Interstitial H in zinc-blende InP (F-43m) (charge -1) was studied in HSE06 hybrid DFT (remark: rough, as it relaxed to another structure than r2SCAN's; that move may be an artifact of one k-point), where its shortest H–In interatomic distance equals 2.00 Å, its d(H–In) for the 2nd–3rd nearest In atoms equals 2.49 Å, its 4th shortest H–In interatomic distance equals 2.53 Å, its nearest-neighbor H–P distance (2 P atoms) equals 3.00 Å, its 3rd shortest H–P interatomic distance equals 3.02 Å and its 4th shortest H–P interatomic distance equals 3.07 Å.